{"compound": "Ni2AsBr", "space_group": "P-6m2, #187", "system": "at 15 gigapascals", "method": "DFT (PBE)", "V/N [Å³ per atom]": 14.6}
{"compound": "InGaN2", "space_group": "P3m1, #156", "method": "CHGNet 0.3.0 (machine-learned potential)", "C44 [GPa]": 35.00, "polycrystalline Poisson's ratio ν (Hill average)": 0.355, "estimated Vickers hardness (empirical correlation) [GPa]": 6.137, "v_L (polycrystal) [km/s]": 5.321, "speed of sound (shear waves, polycrystal) [km/s]": 2.522, "Θ_D (elastic) [K]": 352.1}
{"compound": "AlN", "method": "revPBE+D3(BJ)", "effective mass of electrons [m0]": 0.33}
{"compound": "SnSi7C8", "space_group": "P3m1, #156", "method": "DFT (PBE)", "lattice parameter a [Å]": 3.157, "lattice constant c [Å]": 20.74, "D_calc [g/cm3]": 3.817, "mean nearest-neighbor separation [Å]": 1.904, "d_min(Sn–first shell) [Å]": 2.054, "maximum first-shell bond length around tin [Å]": 2.213}